Calculated properties

formula & symmetry & theory & VB1–VB2 splitting [eV] \\
\hline
orthorhombic Cl$_{7}$Dy$_{2}$Rb & Pnma & r2SCAN+rVV10 & 0.00 \\
monoclinic C$_{12}$H$_{18}$BaN$_{8}$O$_{10}$ & C2 & r2SCAN+rVV10 & 0.00 \\
orthorhombic AsCaLi & Pnma & r²SCAN & 0.02 \\
tetragonal strontium thiogallate (SrGa$_{2}$S$_{4}$) & I422 & r²SCAN & 0.00 \\
monoclinic C$_{8}$H$_{8}$CdN$_{6}$S$_{2}$ & P2$_{1}$/c & r2SCAN+rVV10 & 0.02 \\
triclinic yttrium(III) telluride (Y$_{2}$Te$_{3}$) & P-1 & r2SCAN+rVV10 & 0.00 \\
orthorhombic CaTe$_{4}$Y$_{2}$ & Cmcm & r2SCAN+rVV10 & 0.13 \\
C4H7KO6 & Cc & r2SCAN+rVV10 & 0.00 \\
Cs2HfTe3O12 & R-3m & r²SCAN & 0.00 \\
tetragonal Be$_{2}$H$_{7}$LiNa$_{2}$ & P-42$_{1}$m & r²SCAN & 0.00 \\
tetragonal Cl$_{3}$Fr$_{2}$K$_{5}$O$_{2}$ & I4/mmm & r2SCAN+rVV10 & 0.00 \\
BaHoIO6 & P312 & r²SCAN & 0.12 \\